Calculated properties

GLLB-SC run on B₃N₂P (#119) (remark: doubtful) finished: directionally averaged hole effective mass (harmonic mean) = 0.422 m0
vdW-DF-cx run on Mo₃GaC₂ (#194) (remark: doubtful: it includes the strain energy of another functional's geometry) finished: ΔE_f = -0.11 eV atom⁻¹
PBEsol run on MgCd2C3N6 (C2/m) finished: static dielectric constant ε_0 = 10.9
r2SCAN run on Mo₄GeSi₇ (#25) finished: electron-phonon resistivity at 300 K = 17.1 μΩ-cm
SCAN run on TaGa₂Al (#119) finished: electronic density of states near the Fermi level (within about 0.2 eV) = 0.125 states/eV per atom
r2SCAN+rVV10 run on Ba₂SrSiCl₂ (#71) (remark: without LO-TO splitting) finished: highest Γ-point phonon frequency = 223 cm⁻¹
PET-OMat-S (machine-learned potential) run on AgGaSn₂ (#123) finished: bulk modulus K = 52 GPa
r2SCAN run on Y₃AlN (#221), biaxially strained by +1.6% in the (111) plane, cell otherwise fixed finished: electronic density of states near the Fermi level (within about 0.2 eV) = 0.414 states/eV per atom, ħω_p (directional average) = 3.159 eV, ab-plane unscreened plasma frequency = 3.155 eV, bare c-axis plasma frequency ω_p,c = 3.168 eV, orientationally averaged ρλ figure of merit = 22.47 10⁻¹⁶ Ω m², ρ_0λ within the basal plane = 22.49 10⁻¹⁶ Ω m²